Simulation summary

| formula | space group | system | method | result |
|---|---|---|---|---|
| Cu3Al3SeS5 | No. 157 | - | PBEsol | mean atomic volume 19 Å³/atom |
| Hf6PtAl2 | No. 189 | - | r²SCAN | density of states within about 0.2 eV of the Fermi energy 0.731 states/eV per atom |
| CdAl4As4S | No. 160 | +1% (10-10) biaxial strain | HSE06 | theoretical band gap Eg 2.2 eV |
| K2InI5 | No. 5 | - | PET-MAD-S 1.6 (machine-learned potential) | frequency of the lowest Γ-point optical mode (negative values denote imaginary frequencies) 16.79 cm⁻¹ |